DFT results

When Hf$_{15}$Pb$_{6}$C$_{10}$ (P$\bar{3}$m1) is calculated with r²SCAN, the formation energy from the elements is -0.83 eV atom⁻¹.
We ran r²SCAN on TiFe$_{2}$Co$_{2}$Ni(201) (P4/nmm) and found that its surface energy γ is 2.45 J m-2.
When Sr$_{4}$LaAsSe$_{4}$(001) (I4/m) is calculated with r2SCAN+rVV10, the surface energy γ is 0.56 J m-2.
We ran r2SCAN+D4 on LiBiO2(OH)2 (C2/m) and found that its B$_{0}$ is 52 GPa.